Within DFT (r2SCAN), W on Ga's site with added H near the interface of amorphous Al2O3 on β-Ga2O3(-201) (0.3 Å inside β-phase Ga2O3 from interface #1) (remark: one site in one model; the passivant doesn't stay bonded at the defect; not checked against measurements) is found to have a (+4/+3) charge-state transition level above the valence-band edge of β-Ga2O3 of 1.90 eV and a (+3/+1) charge-state transition level above the valence-band edge of β-Ga2O3 of 2.43 eV.

Within TASK, a missing O atom near the interface of noncrystalline SiO2 with the β-Ga2O3(-201) surface (site with 4 Ga nearest neighbours, 6.1 Å into β-Ga2O3 from interface 1) (remark: one site in one model; a metastable level in HSE06; the same calculation in HSE06 missed its lab check) is found to have a (+1/0) charge-state transition level above the valence-band edge of β-Ga2O3 of 2.07 eV.